Computed values

r2SCAN+rVV10 gives C15H21NO2 (P-1) an average net Bader charge per C atom of 0.14 e, an average net Bader charge per H atom of 0.07 e, an average net Bader charge per O atom of -1.22 e and an average net Bader charge per N atom of -1.28 e. r²SCAN gives Sn6Rh4Mg (I-42m) an average net Bader charge per Mg atom of 1.57 e, an average net Bader charge per Rh atom of -1.00 e and an average net Bader charge per Sn atom of 0.41 e. r²SCAN gives Na2ClF (P4/nmm) an average net Bader charge per Na atom of 0.89 e, an average net Bader charge per Cl atom of -0.89 e and an average net Bader charge per F atom of -0.89 e. r²SCAN predicts that Cu6Ni6Sc (Immm) has an average net Bader charge per Sc atom of 1.71 e, an average net Bader charge per Ni atom of -0.24 e and an average net Bader charge per Cu atom of -0.04 e. r2SCAN+rVV10 gives FeGd6Cl10 (P-1) an average net Bader charge per Gd atom of 1.64 e, an average net Bader charge per Fe atom of -2.13 e and an average net Bader charge per Cl atom of -0.77 e. r²SCAN gives Ir4MgLa2Sb3 (P-4m2) an average net Bader charge per La atom of 1.61 e, an average net Bader charge per Mg atom of 1.56 e, an average net Bader charge per Ir atom of -1.33 e and an average net Bader charge per Sb atom of 0.18 e. r2SCAN+U predicts that Ce2BaO4 (Pnma) has an average net Bader charge per Ba atom of 1.52 e, an average net Bader charge per Ce atom of 2.06 e and an average net Bader charge per O atom of -1.41 e. r²SCAN gives Ag6Al (I4/mmm) an average net Bader charge per Ag atom of -0.17 e and an average net Bader charge per Al atom of 1.04 e. r²SCAN gives Sn2PtNiZr2 (Pm) an average net Bader charge per Zr atom of 1.66 e, an average net Bader charge per Ni atom of -1.13 e, an average net Bader charge per Pt atom of -1.90 e and an average net Bader charge per Sn atom of -0.14 e. r²SCAN gives Ni5Sc6Ge (Cmmm) an average net Bader charge per Sc atom of 1.49 e, an average net Bader charge per Ni atom of -1.46 e and an average net Bader charge per Ge atom of -1.63 e. r2SCAN+rVV10 gives ZnNaCsI4 (P21/m) an average net Bader charge per Cs atom of 0.83 e, an average net Bader charge per Na atom of 0.88 e, an average net Bader charge per Zn atom of 0.80 e and an average net Bader charge per I atom of -0.63 e. r²SCAN gives InCu2Se2S (Cc) an average net Bader charge per Cu atom of 0.50 e, an average net Bader charge per In atom of 1.19 e, an average net Bader charge per Se atom of -0.65 e and an average net Bader charge per S atom of -0.88 e. r²SCAN gives Ru2BaO6 (Pbam) an average net Bader charge per Ba atom of 1.66 e, an average net Bader charge per Ru atom of 2.14 e and an average net Bader charge per O atom of -0.99 e. r2SCAN+rVV10 predicts that NiPd3Sb12 (R-3) has an average net Bader charge per Ni atom of -0.23 e, an average net Bader charge per Pd atom of -0.52 e and an average net Bader charge per Sb atom of 0.15 e. r²SCAN predicts that Cu2SbTe (P-6m2) has an average net Bader charge per Cu atom of 0.10 e, an average net Bader charge per Sb atom of 0.08 e and an average net Bader charge per Te atom of -0.28 e. r²SCAN gives InK4O3 (P-1) an average net Bader charge per K atom of 0.79 e, an average net Bader charge per In atom of 1.07 e and an average net Bader charge per O atom of -1.41 e. r²SCAN gives ScNi6Ge6 (Immm) an average net Bader charge per Sc atom of 1.53 e, an average net Bader charge per Ni atom of -0.17 e and an average net Bader charge per Ge atom of -0.09 e. r²SCAN gives Ir9CoFe2 (P4/mmm) an average net Bader charge per Fe atom of 0.92 e, an average net Bader charge per Co atom of 0.64 e and an average net Bader charge per Ir atom of -0.28 e. r²SCAN gives Y3Mg2Pd2 (Cmmm) an average net Bader charge per Y atom of 1.32 e, an average net Bader charge per Mg atom of -0.25 e and an average net Bader charge per Pd atom of -1.73 e. r2SCAN+rVV10 predicts that NiTiSnSe3 (P21/m) has an average net Bader charge per Ni atom of 0.10 e, an average net Bader charge per Ti atom of 1.67 e, an average net Bader charge per Sn atom of 0.84 e and an average net Bader charge per Se atom of -0.87 e. r2SCAN+rVV10 predicts that Ac2BiScS6 (P21/c) has an average net Bader charge per Bi atom of 1.40 e, an average net Bader charge per Sc atom of 1.87 e, an average net Bader charge per Ac atom of 2.12 e and an average net Bader charge per S atom of -1.25 e. r²SCAN predicts that Mg5GaSn6 (Cmmm) has an average net Bader charge per Mg atom of 1.48 e, an average net Bader charge per Ga atom of -0.22 e and an average net Bader charge per Sn atom of -1.20 e. r²SCAN predicts that Ni5MgSb (P4/mmm) has an average net Bader charge per Mg atom of 1.59 e, an average net Bader charge per Ni atom of -0.36 e and an average net Bader charge per Sb atom of 0.21 e. r²SCAN predicts that Li2PdTeO6 (Pnn2) has an average net Bader charge per Li atom of 0.91 e, an average net Bader charge per Pd atom of 1.55 e, an average net Bader charge per Te atom of 3.37 e and an average net Bader charge per O atom of -1.12 e. r²SCAN predicts that HfCuZnSn (Pmmm) has an average net Bader charge per Hf atom of 1.36 e, an average net Bader charge per Cu atom of -0.50 e, an average net Bader charge per Zn atom of -0.31 e and an average net Bader charge per Sn atom of -0.54 e. r2SCAN+U predicts that RbFeH2P2O6 (P63mc) has an average net Bader charge per Rb atom of 0.90 e, an average net Bader charge per Fe atom of 2.08 e, an average net Bader charge per H atom of -0.58 e, an average net Bader charge per P atom of 3.68 e and an average net Bader charge per O atom of -1.53 e. r2SCAN+rVV10 gives TaAg3Te4 (P-43m) an average net Bader charge per Ag atom of 0.05 e, an average net Bader charge per Ta atom of 1.40 e and an average net Bader charge per Te atom of -0.39 e. r²SCAN predicts that AgPd9Ti2 (P4/mmm) has an average net Bader charge per Ti atom of 1.60 e, an average net Bader charge per Pd atom of -0.37 e and an average net Bader charge per Ag atom of 0.10 e. r2SCAN+rVV10 gives GeNb2Se4 (P21/c) an average net Bader charge per Ge atom of 0.04 e, an average net Bader charge per Nb atom of 1.36 e and an average net Bader charge per Se atom of -0.69 e. r2SCAN+rVV10 predicts that YKSiSe4 (P21) has an average net Bader charge per K atom of 0.84 e, an average net Bader charge per Y atom of 1.98 e, an average net Bader charge per Si atom of 2.27 e and an average net Bader charge per Se atom of -1.27 e. r²SCAN gives Zn5NiY6 (Cmmm) an average net Bader charge per Y atom of 1.49 e, an average net Bader charge per Ni atom of -1.82 e and an average net Bader charge per Zn atom of -1.42 e. r²SCAN gives SnGaLa (Cc) an average net Bader charge per La atom of 1.41 e, an average net Bader charge per Ga atom of -0.54 e and an average net Bader charge per Sn atom of -0.87 e.